Compound; Space group; Case; Theory; Remark; EA [eV]
calcium chromium nitride Ca3CrN3; Cmcm; (001)-oriented surface, film thickness 5.0 Å; DFT (LDA); -; 2.18
sodium beryllium phosphide NaBeP; P4/nmm; (100)-oriented surface, film thickness 11.2 Å; DFT-r2SCAN; -; 2.00
scandium thiophosphate; -; two-dimensional crystal; DFT-PBEsol; -; 4.62
(010)-oriented KCaBrI2 surface; P21/m; film thickness 9.1 Å; DFT-PBEsol; -; 2.25
In2AlNAs2; I-4m2; (100) surface, 7.9 Å film; DFT-r2SCAN; -; 4.69
(100)-oriented orthorhombic beryllium silicon nitride surface; Pna21; film thickness 12.4 Å; DFT-PBEsol; -; 3.43
(100)-oriented YBO2Se surface; Cmc21; film thickness 5.6 Å; DFT (LDA); -; 2.53
(11-20)-oriented ordered Cd0.75Hg0.25Te surface; P3m1; film thickness 11.5 Å; DFT-PBEsol; -; 4.06
SiSbSe3; R-3; two-dimensional crystal, 2 monolayers; r2SCAN+D3(BJ)-ATM+SOC; -; 4.29
LiC2HO2; P-1; (010) surface, 9.4 Å film; DFT-PBEsol; -; 3.34
strontium technetium oxide SrTcO3; C2/m; (110)-oriented surface, film thickness 10.4 Å; DFT (LDA); -; 3.44
ZrBrCl; R3m; two-dimensional crystal, 4 monolayers; HSE06+D3(BJ); doubtful; 4.00
Ga6Te4SeS; Cm; two-dimensional crystal, number of layers: 1; HSE06+D3(BJ); doubtful; 3.39
(100)-oriented actinium oxybromide surface; P4/nmm; film thickness 10.7 Å; HSE12s; -; 1.42
LaAt3; Cmcm; sheet, 2 layers; GAM; -; 4.42
CdAt2; R-3m; two-dimensional crystal, 2 monolayers; r2SCAN+rVV10; -; 3.85
(10-10)-oriented gallium fluoride surface; R-3c; film thickness 4.3 Å; HISS; doubtful: the cells may differ in a second way, such as a distortion that only some of them made, so their differences needn't come from the stated change; 4.29
rubidium potassium sodium arsenide RbK3Na2As2; P3m1; (11-20)-oriented surface, film thickness 5.3 Å; HLE16; -; 1.74
CsTlCu2Cl4; I222; (010) surface, 7.9 Å film; DFT-PBEsol; -; 2.59
(010)-oriented ordered Mg0.5Cd0.5S surface; Pna21; film thickness 4.1 Å; HSE12; -; 3.04
(100)-oriented cadmium diarsenide surface; P41212; film thickness 8.4 Å; DFT-HSE06; -; 4.02
Ca2MnO4; Pbam; (010) surface, 4.6 Å film; DFT-HSE06; -; 2.50
AlB2N3; -; two-dimensional crystal; HISS; -; 1.22
Sr-Ca-Sn compound SrCaSn; F-43m; (110)-oriented surface, film thickness 16.3 Å; HSEsol; -; 2.71
strontium calcium copper arsenide SrCaCu2As2; P-3m1; (11-20)-oriented surface, film thickness 6.3 Å; DFT-r2SCAN; -; 3.49
barium yttrium silver selenide BaYAgSe3; Cmcm; (110)-oriented surface, film thickness 4.0 Å; vdW-DF3-opt2; -; 3.89
(110)-oriented LaCN2F surface; P21/m; film thickness 9.4 Å; DFT-HSE06; -; 1.72
beryllium silver iodide BeAg2I4; I-42m; (101)-oriented surface, film thickness 11.2 Å; DFT (LDA); -; 3.63
(11-20)-oriented Cd4ZnSe2Te3 surface; R3m; film thickness 6.6 Å; DFT-PBEsol; -; 3.92
(100)-oriented IrSbS surface; Pca21; film thickness 9.0 Å; DFT-r2SCAN; -; 4.70
(10-11)-oriented ZrGe2O6 surface; P-31m; film thickness 12.4 Å; HSEsol; -; 3.35
AsNbO4; P-1; two-dimensional crystal, number of layers: 1; HISS+SOC; -; 2.78